Calculated properties

| Crystal | Symmetry | System | Method | Remark | Result |
|---|---|---|---|---|---|
| InAl₄As₄Sb(112̄0) | #160 | 8.3 Å film | DFT-LDA | - | ionisation energy 5.24 eV |
| CaCl₂(101) | #136 | 10.4 Å film | r2SCAN+D3(BJ) | doubtful: the cells may differ in a second way, such as a distortion that only some of them made, so their differences needn't come from the stated change | surface energy per unit area 0.43 J/m² |
| Nb₆Ru₇(101̄1) | #166 | 8.7 Å film | r2SCAN meta-GGA | - | surface energy per unit area 2.57 J/m² |
| Sr₂RhGa(112̄0) | #160 | 6.4 Å film | vdW-DF-cx | - | mean density of states in a window of roughly ±0.2 eV centred on E_F 0.759 states/eV per atom |
| WN₂ | #227 | vanadium at the tungsten position, 12.5% V | r2SCAN meta-GGA | - | calculated largest energy gap near the Fermi level 0.893 eV; calculated energy gap between occupied and unoccupied states 0.000 eV |
| CaScBi₂(101̄0) | #166 | 12.2 Å film | r2SCAN meta-GGA | doubtful | mean density of states in a window of roughly ±0.2 eV centred on E_F 0.265 states/eV per atom |
| Sb2Te3 | Fdd2 | (110) surface, 9.5 Å film | DFT (PBEsol) | - | surface energy per unit area 0.23 J/m² |
| Ca₃N | #193 | oxygen at the nitrogen position, 1 in 6 | DFT (PBEsol) | - | mean density of states in a window of roughly ±0.4 eV centred on E_F 0.593 states/eV per atom |